Computed values

HSE06@PBE gives a (110)-oriented surface of zinc-blende GaAs (10.2 Å film) a conduction band minimum below the vacuum level of 3.9 eV. Experimentally, it has an electron affinity of 4 eV (zinc blende, single crystal, (110) face, cleaved in UHV).